DFT results

| formula | space group | case | theory | remark | E<sub>f</sub> [eV] |
|---|---|---|---|---|---|
| W3ReS2Se6 | Pm | neutral Se vacancy (site 5 of 6), 24-atom cell, from the pure elements | PET-OMAD-S (machine-learned potential) | doubtful: it includes the strain energy of another functional's geometry | 2.2 |
| In<sub>2</sub>PdRh | P4/mmm | neutral Pd-on-In antisite, pure-element reservoirs, 32-atom supercell | DFT-PBEsol | - | 0.3 |
| Ga<sub>4</sub>InP<sub>2</sub>As<sub>3</sub> | I-4m2 | neutral P-on-Ga antisite (next to 4 As), pure-element reservoirs, 50-atom supercell | PET-OMAD-S (machine-learned potential) | - | 1.9 |
| Ir<sub>7</sub>V | Fm-3m | neutral N interstitial, 32-atom cell, Ir-rich growth conditions | DFT-HSE06 | doubtful: it includes the strain energy of another functional's geometry | 2.0 |
| Cd<sub>4</sub>MgSe<sub>2</sub>Te<sub>3</sub> | Cm | neutral Te-on-Cd antisite (site 4 of 4), pure-element reservoirs, 30-atom supercell | DFT-PBEsol | - | 2.3 |
| TaFeB4 | P6/mmm | neutral B vacancy, 24-atom cell, from the pure elements | DFT-r2SCAN | doubtful: it includes the strain energy of another functional's geometry | 0.4 |
| AlNb<sub>2</sub>Sb<sub>3</sub> | P-4m2 | neutral He interstitial, pure-element reservoirs, 24-atom supercell | DFT-HSE06 | doubtful: it includes the strain energy of another functional's geometry | 2.7 |
| ScZr3Sn2 | P-4m2 | neutral Sn vacancy, 24-atom cell, from the pure elements | r²SCAN+SOC | - | 4.0 |
| SnPbO<sub>3</sub> | C2/c | neutral Pb-on-Sn antisite (site 1 of 2), pure-element reservoirs, 40-atom supercell | DFT-HSE06 | - | 2.9 |
| RhIr<sub>3</sub>La<sub>2</sub>Si<sub>4</sub> | P-4m2 | neutral Ir-on-Rh antisite, pure-element reservoirs, 40-atom supercell | DFT-HSE06 | doubtful: it includes the strain energy of another functional's geometry | 0.2 |
| SrMnTeO6 | P312 | neutral O vacancy, 27-atom cell, from the pure elements | r²SCAN+rVV10 | - | 3.4 |
| Zn<sub>2</sub>CdSTe<sub>2</sub> | C222 | neutral Zn monovacancy, pure-element reservoirs, 24-atom supercell | DFT-r2SCAN | - | 2.0 |
| Al<sub>2</sub>In<sub>5</sub>P<sub>4</sub>Sb<sub>3</sub> | Cm | neutral In-on-Al antisite (next to 4 P), pure-element reservoirs, 42-atom supercell | optB88-vdW | doubtful: it includes the strain energy of another functional's geometry | 0.7 |
| SnClBr | Pnma | neutral Br-on-Cl antisite, pure-element reservoirs, 24-atom supercell | MACE-MPA-0 (machine-learned potential) | doubtful: it includes the strain energy of another functional's geometry | 0.4 |
| La3Pt2 | R-3 | neutral La vacancy (5-fold site), 30-atom cell, La-rich | DFT-HSE06 | doubtful: it includes the strain energy of another functional's geometry | 0.7 |
| Ge<sub>4</sub>SiC | I-4m2 | neutral C monovacancy, pure-element reservoirs, 30-atom supercell | DFT-HSE06 | doubtful: it includes the strain energy of another functional's geometry | -0.5 |